DFT results

In3N7Sc4 (space group Imm2), tin dopant on an indium site (Sn(In)) (site 3 of 3), 1/6 substitution
functional: HSE06
remark: doubtful: it includes the strain energy of another functional's geometry
substitution energy E_sub: 1.1 eV

VP2O7 (space group P1), Cl substituting for O (site 2 of 4), 1 in 28
functional: PBEsol
remark: doubtful: it relaxed to a cell whose proportions differ from the given one's by over 8%
theoretical largest spacing between adjacent energy levels near the Fermi level: 2.292 eV
theoretical E_gap (HOMO-LUMO): 0.097 eV

Al4AsGaP4 (space group Cm), (010) surface, 5.8-Å-thick slab
functional: PBEsol+D3
electron affinity (EA): 5.1 eV

Co2N, (100)-oriented film, approximately 8 Å thick, with Zn on the outermost Co sites
functional: PBEsol+DMFT
max. long-lived d moment (PM state): 0.326 Bohr magnetons
maximum short-time (τ = 0) d-shell moment: 1.563 Bohr magnetons
quasiparticle mass enhancement 1/Z: 1.553

AlCr (space group Pnma)
functional: PBEsol
remark: doubtful
theoretical energy band gap: 0.0 eV

AlCo3Sc2 (space group R-3m)
functional: r2SCAN
remark: doubtful: a missing or small moment may come from starting with too little spin, or none
DOS within ~0.4 eV of EF: 1.177 states/eV per atom

In2Sc3Te6 (space group C2/m), (110) surface, 17.8-Å-thick slab
functional: r²SCAN+D3(BJ)-ATM
WF: 4.8 eV

Ga3InN2Sb2 (space group R3m), (11-20) surface, 5.7-Å-thick slab
functional: r2SCAN
surface energy σ: 0.3 J/m²

CdMg3S3Se3Zn2 (space group Cm)
functional: vdW-DF3-opt1
remark: doubtful: it includes the strain energy of another functional's geometry
MgZnSSe–MgCdSSe mixing energy (Cm endmembers as reference): 6.290 meV/atom

C2Sn2Ta3Ti (space group P3m1)
functional: r2SCAN
formation enthalpy: -0.5 eV atom⁻¹

In5TiZr4 (space group P4/mmm), (110) surface, 8.7-Å-thick slab
functional: r²SCAN+SOC
remark: doubtful: it includes the strain energy of another functional's geometry
surface energy σ: 1.3 J/m²

Co3VZr2 (space group R-3m), neutral vanadium on the zirconium site, 24-atom supercell
functional: LDA
DOS within ~0.4 eV of EF: 1.100 states/eV per atom
spin polarisation near the Fermi level: 1.23 %
net spin magnetic moment per cell: 0.881 Bohr magnetons
maximum local spin moment: 0.598 Bohr magnetons

RbLiZnO2 (space group I-4m2), (100) surface, 5.2 Å film
functional: r2SCAN
surface energy σ: 0.9 J/m²

Hf3S2Se2Te2 (space group C2), 2D slab, 2 monolayers
functional: LDA
ionization potential (IP): 5.5 eV

Ga5AlSb6 (space group Pmm2), neutral Sb vacancy (site 1 of 4), 24-atom cell, from the pure elements
functional: r²SCAN+D4
remark: doubtful: it includes the strain energy of another functional's geometry
defect formation energy: 3.4 eV

CScSnZr (space group P-3m1), neutral tin vacancy (V(Sn)), 32-atom supercell
functional: r²SCAN+SOC
DOS within ~0.4 eV of EF: 0.404 states/eV per atom

Ga8NiPt5Sr2 (space group I4/mmm), small pair separation
functional: r2SCAN
binding energy Eb of the defect pair (negative for attraction): 0.214 eV

PdSrTe (space group I41md), (110) surface, 18.8-Å-thick slab
functional: PBEsol
electron affinity (EA): 3.4 eV

Nb2Ta5 (space group I4/mmm), (001) surface, 11.5-Å-thick slab
functional: PBEsol
DOS within ~0.2 eV of EF: 1.224 states/eV per atom

FrLiPo (space group P4/nmm), (100) surface, 15.4 Å film
functional: HSE12s+SOC
remark: doubtful: it includes the strain energy of another functional's geometry
surface energy σ: 0.2 J/m²

AuGeHf4N2 (space group P-6m2)
functional: PBEsol
lowest zone-center optical phonon frequency (negative if imaginary): 53.41 cm-1

Co2Ga3 (space group P-3m1), neutral cobalt self-interstitial (Co(i)), gallium-rich, 30 atoms/cell
functional: PBEsol
defect formation energy: 0.0 eV

Gd2S3 (space group Pnma), (001) surface, 22.6 Å film
functional: PBEsol
mean nearest-neighbour (NN) spacing: 2.701 Å
slab thickness d between the centres of the outermost atoms: 21.02 Å
shortest interatomic distance: 2.576 Å

AlGa2InSe4 (space group P3m1), lead dopant on an aluminum site (Pb(Al)) (next to 1 In and 3 Se), 1/6 substitution
functional: SevenNet-0+D3(BJ) (machine-learned potential)
substitution energy E_sub: 0.8 eV